Task: estimate the rev-vdW-DF2 result for O3 adsorbed on Ru(0001) precovered with 5.9 CH3 per nm² (1.02 nm² cell) (remark: this method missed its lab check on clean surfaces; includes a transfer of charge that depends on the cell, and is probably overstated; an adsorbed state may be short-lived; only a state on top of the layer, and a chemisorbed one may have been missed; it may split as it lands).
Answer: adsorption energy (negative if bound) -0.93 eV

Q: What does r²SCAN+rVV10 give for acetic acid adsorbed on bare Si(111), with adatoms and rest atoms (2×2) (coverage 0.65 per nm², intact) (remark: this method missed its lab check; at best metastable, as a reacted form is lower in r2SCAN+rVV10; a bond of the surface opens)?
A: The adsorption energy (negative if bound) is -1.09 eV.